At the r2SCAN level, a F dopant on an O site in paratellurite (TeO2) shows a dNN(F–Te) at q = +1 of 1.97 Å, a distance of the F atom from the lattice site, charge +1 of 0.21 Å, a dNN(F–Te) at q = -1 of 2.14 Å and a distance of the F atom from the lattice site, charge -1 of 1.11 Å.